Within HSE06 on r2SCAN+rVV10 geometries, HfSSe on SnS<sub>2</sub> with the S plane at the interface (S-Hf-Se upward), AbC BcA stacking (site letters run upward, cations lowercase and anions uppercase, layers constrained to equal in-plane lattice constants) (remark: not checked against measurements) is found to have a computed band gap of 1.28 eV.

The reaction Si-O + H2 → Si-H + H-O of one molecule with one Si-O bond in amorphous phase of La<sub>2</sub>Si<sub>2</sub>O<sub>7</sub> (at one 1.59 Å bond of the attacked SiO4 unit, selected for low transition-state energy, the leaving O bound to 1 Si and 2 La at 94° and 114° from the bond) was studied in transition-state theory on r2SCAN+rVV10 (remark: not checked against measurements; a learned potential made the glass; other bonds change too; the attacked bond doesn't fully break; no tunnelling or back reaction), where its log₁₀ A (pre-exponential factor A in s⁻¹, with zero-point correction, 25 °C) equals 11.7, its log₁₀ A (pre-exponential factor A in s⁻¹, with zero-point correction, 400 °C) equals 11.8 and its log₁₀ A (pre-exponential factor A in s⁻¹, with zero-point correction, 900 °C) equals 11.7.

The recoil ejection of Cu from the surface of initially adsorbate-free Cu(111) slab with H added at an areal density of 1.5 nm⁻² (kick along the outward normal to the Cu atom, which has 9 Cu-Cu and 1 Cu-H bonds to the surface and lies 0.96 Å below the highest atom, 0.66 nm² cell at 0 K, one trajectory after a recoil of 4.851 eV, the departing fragment being the kicked atoms with any ligands that hung on them, less any that have broken away) was studied in r2SCAN molecular dynamics, where its total on-site magnetic moment of the departing fragment's atoms at 145.99 fs equals 0.00 μB and its total on-site magnetic moment of the departing fragment's atoms at 192.19 fs equals 0.00 μB.

HCOOH adsorbed on monolayer WS<sub>2</sub> (freestanding) (molecular adsorption, coverage 0.72 nm⁻²) was studied in r2SCAN+rVV10, where its distortion energy of the surface on adsorption equals 0.00 eV, its adsorbate strain energy (distortion/interaction analysis) equals 0.00 eV, its interaction energy of the deformed adsorbate and surface equals -0.24 eV, its nonlocal correlation contribution to the adsorption energy (dispersion) equals -0.14 eV, its ΔE<sub>ZPE</sub> on adsorption equals 0.01 eV and its highest-frequency harmonic mode of the adsorbate equals 3580 cm⁻¹.

The ligand transfer F* + CH3COCl → Cl* + CH3COF, which hands Cl to a top Li atom (originally bonded to 5 F) on LiF(100) (1.18 nm² surface cell) was studied in transition-state theory on r2SCAN+rVV10 (remark: this method missed its lab check on barriers; a lower path may exist; the saddle may be that of another motion), where its log10 of the gas-surface reaction rate per open site in s⁻¹ at 1 Torr and 150 °C, gas phase as the initial state equals -10.3, its log10 of the gas-surface reaction rate per open site in s⁻¹ at 1 Torr and 250 °C, gas phase as the initial state equals -8.1, its log10 of the gas-surface reaction rate per open site in s⁻¹ at 1 Torr and 350 °C, gas phase as the initial state equals -6.7, its common logarithm of the elementary-step rate constant in s⁻¹ at 150 °C, referenced to the adsorbed state equals -3.3, its common logarithm of the elementary-step rate constant in s⁻¹ at 250 °C, referenced to the adsorbed state equals -0.3 and its common logarithm of the elementary-step rate constant in s⁻¹ at 350 °C, referenced to the adsorbed state equals 1.7.

A surface Al atom (bonded to 3 N, and to Cl of the adsorbate; 1.8 Å below the adsorbate-free surface's top heavy atom; one of 2 alike) beside intact adsorbed BCl3 on AlN(0001), with three F for every four top Al atoms (coverage 1.00 per nm²) was studied in r2SCAN ΔSCF on r2SCAN+rVV10 geometries (remark: its lab check passed, but had no case like this; the slab has an unscreened polarization field; the slab's own field lowers the top's lines by roughly 0.55 eV against the substrate's; a bond of the surface opens), where its E<sub>B</sub>(Al 2p3/2) − E<sub>B</sub>(substrate Al 2p3/2) equals 0.29 eV and its initial-state contribution to the substrate-referenced aluminum 2p3/2 binding-energy shift equals 0.20 eV.

Within HSE06, the N-Y pair (N<sub>O</sub>–Y<sub>Zr</sub>) in monoclinic zirconium(IV) oxide [P2<sub>1</sub>/c, #14] (most stable configuration of each charge state) (remark: its two charges lie on unlike sites or axes; not checked against measurements) is found to have a (3+/+) level relative to the valence band maximum of 1.72 eV, a pressure coefficient of ε(+3/+1) − E<sub>V</sub> of -10 meV/GPa and a pressure coefficient of the energy separation from the (+3/+1) level up to the CBM of 7 meV/GPa.

Within r2SCAN on r2SCAN+rVV10 geometries, a Cl atom (in Cl2W; bonded to W, and to 3 Mo of the surface) of reacted WCl6 (split into Cl2W (on Mo) and 4 × Cl (on Mo)) on clean Mo(110) (θ = 0.89 nm⁻²) (remark: other products may be lower) is found to have a ground-state partial charge on Cl from Bader analysis of -0.65 e, a Cl Bader charge (core-hole state, incl. hole charge) of -0.15 e and an adsorbate's uptake of Bader electrons in response to core ionisation (overstates the charge transfer) of 0.70.

Within rev-vdW-DF2, adsorbed OH splitting into H* and O* on the Al/Rh-terminated RhAl (110) facet precovered with 8.9 O per nm² (surface cell area 1.01 nm²) (remark: not checked against measurements; the surface itself rearranges; the layer rearranges into a higher form than its reference, and a lower one may exist; may include a further rebuilding of the surface) is found to have a ΔE<sub>rxn</sub> (species adsorbed separately) of 0.53 eV.

Y at the Ti position (Y<sub>Ti</sub>) in titanium disilicide (TiSi<sub>2</sub>) [Cmcm, #63] (rich limits from the elemental reference phases or the onset of spontaneous vacancy formation, neglecting secondary compound phases) was studied in PBEsol on r2SCAN geometries (remark: not checked against measurements), where its Y impurity formation energy in the Ti-rich limit, referenced to bulk Y equals 1.21 eV and its Y impurity formation energy in the Si-rich limit, referenced to bulk Y equals -0.81 eV.

Within rev-vdW-DF2//r2SCAN+rVV10, the reaction O-H* + O-Mg(OH)* → (O)2Mg* + H2O (condensation; following O-H* + MgCp2 → O-Mg(C5H5)* + CpH and then O-Mg(C5H5)* + H2O → O-Mg(OH)* + CpH; the grafted Mg is bonded to one O and two OH of the surface) on hydroxylated α-Al2O3(0001), with 15.3 bridging OH per nm² (1.37 nm² cell) (remark: not checked against measurements) is found to have an activation energy of 0.29 eV, a reverse barrier height measured from the adsorbed product state of 0.02 eV and an overall barrier for reaction and desorption, taken as the largest uphill energy difference from any earlier to any later state of 1.31 eV.

Within r2SCAN+rVV10, a surface Zn atom (bonded to 3 O, and to O of the adsorbate; 1.4 Å below the adsorbate-free surface's top heavy atom) beside the adsorbed product of the step OH* + EtOH → OEt* + H2O on hydroxylated wurtzite ZnO(0001) (5.6 bridging OH/nm²) (θ = 0.92 nm⁻²) (remark: the slab has an unscreened polarization field; the product may have lower forms) is found to have a smallest bond length d(Zn–O) of 1.94 Å, a longest Zn–O bond length of 1.95 Å and a Zn–O bond length to the adsorbate of 2.09 Å.

A Si atom (bonded to 4 N at 1.69 to 1.79 Å; 2.8 Å from the defect's centre; 3.1 Å into the amorphous Si3N4 from the interface) at interstitial H (charge +1; 4.2 Å into the amorphous Si3N4 from the interface) in a stack of Si(001) with an overlayer of Si<sub>3</sub>N<sub>4</sub> was studied in r2SCAN ΔSCF on HSE06 geometries (remark: atoms' shifts narrowly missed their lab check; one small model of the interface; the frozen core made Si's shifts 12% too large in test molecules; includes this model's interface dipole), where its Si 2p core-level binding-energy shift ΔE<sub>B</sub> from the average peak position inside the pristine silicon equals 2.90 eV.

Within optB86b-vdW, a bilayer of BiTeI (Te-Bi-I from the bottom) on BiTeI (I-Bi-Te from the bottom) sliding from AcB CaB to AcB AbC stacking (atomic planes listed from the bottom, A/B/C for anions and a/b/c for cations) (remark: the same calculation in r2SCAN+rVV10 missed its lab check; sensitive to the choice of valence shells) is found to have a width of a shear domain wall in the Frenkel–Kontorova model of 2.32 nm.

Within PBEsol on r2SCAN geometries, Cr impurity in nickel monoaluminide (NiAl) [Pm-3m, #221] (rich limits from the elemental reference phases or the onset of spontaneous vacancy formation, neglecting secondary compound phases) (remark: the same calculation in r2SCAN missed its lab check) is found to have an activation energy for Al-vacancy-mediated diffusion at equilibrium under Ni-rich conditions, referenced to the most stable site of 3.23 eV and a Q (V_Al mechanism, equilibrium, Al-rich, from the most stable site) of 5.26 eV.

An O atom (bonded to 1 Ga and 2 Zn; 2.37 Å from the defect) at an O vacancy holding one H (charge +1; as H on metal; the missing O was bonded to 2 Ga and 2 Zn; nearest metals Ga at 1.7 Å, Ga at 2.2 Å, Zn at 2.5 Å, Zn at 2.5 Å and Zn at 2.9 Å) in a-Ga-Zn-O (cation ratio Ga:Zn = 2:1) was studied in HSE06 on r2SCAN geometries (remark: such values missed their lab check; a learned potential made the glass), where its ¹⁷O quadrupolar coupling constant C_Q equals 5.43 MHz.

the reaction WCl5* → WCl4* + Cl* on Si-terminated tetragonal WSi2(112) precovered with 4.8 CH3 per nm² (1.24 nm² cell) was studied in r2SCAN+rVV10//rev-vdW-DF2 (remark: the same calculation in rev-vdW-DF2 missed its lab check on clean surfaces' barriers; the surface itself rearranges; the layer rearranges into a higher form than its reference, and a lower one may exist; getting through the layer probably has a higher barrier; it binds differently on the clean surface), where its ΔE<sub>a</sub>,app (covered − clean), with gas-phase reference states equals 3.38 eV.

Within harmonic transition-state theory on optB88-vdW//rev-vdW-DF2, the reaction HF* + O* → OH* + F* on Al/Cu-terminated θ-CuAl2(101) (remark: the same calculation in rev-vdW-DF2 missed its lab check on barriers) is found to have a log10 of the site-normalized forward rate constant in s⁻¹ at unit coverages, 200 °C of 11.2, a log10 of the site-normalized forward rate constant in s⁻¹ at unit coverages, 300 °C of 11.2, a log10 of the site-normalized forward rate constant in s⁻¹ at unit coverages, 400 °C of 11.2 and a log10 of the reverse rate constant in s⁻¹ at 300 °C, per site at unit coverages of 5.1.

An O atom (bonded to 2 Ga and 1 Zn; 3.30 Å from the defect) at interstitial H (charge +1; as a hydroxyl; nearest metals Zn at 2.6 Å, Ga at 2.8 Å, In at 2.8 Å, In at 2.8 Å and Ga at 2.9 Å) in amorphous In-Ga-Zn-O (In:Ga:Zn = 2:1:3) was studied in LAK on r2SCAN geometries (remark: such values missed their lab check; a learned potential made the glass; includes a lasting rearrangement of the glass), where its ¹⁷O quadrupolar coupling constant C_Q equals 3.71 MHz.

the bimolecular gas-phase exchange NbI<sub>5</sub> + SiH(CH<sub>3</sub>)<sub>3</sub> → NbHI<sub>4</sub> + SiI(CH<sub>3</sub>)<sub>3</sub> was studied in PBE0-D3(BJ)//ωB97X-D3(BJ) (remark: not checked against measurements), where its activation enthalpy at 298 K relative to the separated reactants on the singlet surface equals 20.9 kJ/mol.

A Ga atom (bonded to 4 O; 2.93 Å from the defect) at an O vacancy holding two H (charge +2; as one H on metal and a hydroxyl; the missing O was bonded to 2 In and 1 Ga; nearest metals Ga at 1.8 Å, In at 2.1 Å, In at 2.5 Å, Ga at 2.9 Å and Zn at 3.1 Å) in amorphous In-Ga-Zn-O (In:Ga:Zn = 2:3:1) was studied in r²SCAN (remark: not checked against measurements; a learned potential made the glass; without the cell's charged background, about 0.2 eV higher per unit of positive charge; with the core hole its sign may differ), where its initial-state gallium 1s core-electron binding energy minus its mean value in the film without defects equals 0.03 eV and its initial-state gallium 1s core-electron binding energy minus that of the same atom without the defect equals 0.09 eV.

the rupture of the B–O bond of BF<sub>2</sub>-OSi(OH)<sub>3</sub> (a molecular model of borosilicate glass) by the H<sub>2</sub>F<sub>3</sub>⁻ anion in water (associative pathway, 3 additional explicit waters, etchant concentration 1 mol/L) was studied in PBE0-D3(BJ)/SMD//B3LYP-D4 (remark: this method missed its lab check; no saddle was found, so a constrained structure stands in for it), where its free energy of activation from the separated reactants to the first transition state at 25 °C (B–O bond formation with 2 hydrogen transfers) equals 10.7 kJ/mol.

Within r2SCAN with half a core hole, an O atom (neighbours Ga at 1.86 Å (which has 5 O), Ga at 1.87 Å (6 O), In at 2.15 Å (6 O)) in a-In-Ga-O (cation ratio In:Ga = 2:1) (no defects, quench #4, broadening = 1 eV, energy calibrated to expt. ZnO peak) (remark: such values missed their lab check; a learned potential made the glass) is found to have an oxygen K-edge XAS onset (0.25 Mb cross-section threshold) of 532.00 eV, a spectral centroid E<sub>c</sub> of the oxygen K-edge absorption in the range 528 to 548 eV of 539.43 eV, an O K-edge XAS peak position (1st of 2 peaks) of 534.5 eV and an O K-edge XAS peak position (peak 2 of 2) of 541.9 eV.

Within r2SCAN with semicore states, an O atom (bonded to 2 In and 1 Ga at 1.85 to 2.13 Å) in a-In-Ga-O (cation ratio In:Ga = 3:1) (sample 5, generated by quenching, no defect introduced) (remark: such values missed their lab check; a learned potential made the glass) is found to have a ¹⁷O quadrupolar coupling constant C_Q of 4.05 MHz.